Calculated properties

| Formula | Space group | Case | Method | Result |
|---|---|---|---|---|
| SrVO$_3$ | #221 | on the lattice of SrMoO3 | DFT (PBE) | average distance from each atom to its closest neighbor 2.164 Å; V-site bond length averaged over the 6 nearest neighbours 1.998 Å |
| WTeO6 | - | sheet | DFT (PBEsol) | average distance from each atom to its closest neighbor 1.846 Å; height difference Δz between the highest and lowest atoms 6.473 Å; cell parameter a 3.764 Å; lattice parameter b 3.765 Å; Te-site bond length averaged over the 5 nearest neighbours 1.935 Å |